The reaction [CH3O3S]* + HfCl4 → Cl* + [CH3O3S]HfCl3* at a full inhibitor layer of methanesulfonic acid (bound by MeSO3H → CH3SO3* + ½ H2; 5.7 per nm²), less one molecule per cell, on bare ruthenium(0001) (1.57 nm² cell) was studied in r²SCAN+rVV10 (remark: not checked against measurements), where its reaction energy before product desorption, relative to the separated reactants equals -1.96 eV.

Within rev-vdW-DF2, the ALD surface step NH3* + Cl* → NH2* + HCl* on Rh(111) with 4.0 nm⁻² of preadsorbed Cl (1.01 nm² cell) (remark: not checked against measurements; an adsorbed state may be short-lived) is found to have an energy change of the surface reaction, each species adsorbed on its own of 1.46 eV.

the reaction Ti(CH3CH(CH3)O)3* → Ti(CH3CH(CH3)O)2* + CH3CH(CH3)O* on Si-terminated C49-TiSi2(021) (axes a < c < b) was studied in RPBE//rev-vdW-DF2 (remark: this method puts whole depositions too far uphill; the surface itself rearranges), where its energy change of the surface reaction, each species adsorbed on its own equals -0.32 eV.

Within RPBE//rev-vdW-DF2, the reaction Al(EtCp)I* → AlI* + (EtCp)* on Al/Ni-terminated NiAl(110) (remark: this method puts whole depositions too far uphill) is found to have an energy change of the surface reaction, each species adsorbed on its own of 0.41 eV.

the reaction H2O* + F* → HF* + OH* on Co(0001) was studied in optB88-vdW//rev-vdW-DF2 (remark: not checked against measurements), where its energy change of the surface reaction, each species adsorbed on its own equals 0.24 eV.

Within RPBE//rev-vdW-DF2, the reaction Si3H8* → SiH3SiH2SiH2* + H* on Si-terminated ZrSi2(021) (axes c < a < b) (remark: not checked against measurements; a pose with a barely broken bond is lower) is found to have an energy change of the surface reaction, each species adsorbed on its own of -1.33 eV.

the reaction MoCpN(CO)2* → MoCpN(CO)* + CO* on Mo(110) was studied in r²SCAN+rVV10//rev-vdW-DF2 (remark: this method puts whole depositions too far uphill), where its energy change of the surface reaction, each species adsorbed on its own equals 0.51 eV.

Within RPBE//r²SCAN+rVV10, the reaction N (adatom) + Sb (top layer) → N (top layer) + Sb (adatom) (an adatom's exchange into the top layer) on clean Sb-terminated Si(001)-(2×1) (2.36 nm² cell) (remark: not checked against measurements) is found to have a reaction energy of -2.17 eV.

Within r²SCAN+rVV10//rev-vdW-DF2, the elementary step CHCHCCHC* + * → CHCCHC* + CH* on Ni(111) (remark: not checked against measurements) is found to have an energy change of the surface reaction, each species adsorbed on its own of 0.37 eV.

the reaction MoI2* → MoI* + I* on Si-terminated tetragonal MoSi2(112) was studied in r²SCAN+rVV10//rev-vdW-DF2 (remark: this method puts whole depositions too far uphill), where its energy change of the surface reaction, each species adsorbed on its own equals 0.21 eV.

Within rev-vdW-DF2, the reaction dmap* → CH3CHCH2N(CH3)CH3* + O* on Ni/Si-terminated NiSi(111) (dmap: 1-dimethylamino-2-propoxide) (remark: not checked against measurements) is found to have an energy change of the surface reaction, each species adsorbed on its own of -1.20 eV.

Within RPBE//rev-vdW-DF2, the reaction SiCl3CH3* → CH3* + SiCl3* on Ru/Si-terminated CsCl-type RuSi(110) (remark: not checked against measurements) is found to have an energy change of the surface reaction, each species adsorbed on its own of -0.16 eV.